Simulation summary

According to DFT-HSE06, Sr-Ti co-doped wurtzite GaN with 25% Sr and 25% Ti on the cation sites (stress-free, Ga24Sr12Ti12N48 SQS supercell, one configuration) (remark: not checked against measurements) has an ε_⊥^S (static, E ⊥ c) of 12.68 and a static k value along c at fixed strain of 14.89.

At the DFT-r2SCAN level, w-GaN with 8.33% P on the anion sublattice (relaxed lattice, Ga48P4N44 simulation cell) (remark: not checked against measurements) shows an ε_⊥^S (static, E ⊥ c) of 10.21 and a static k value along c at fixed strain of 11.48.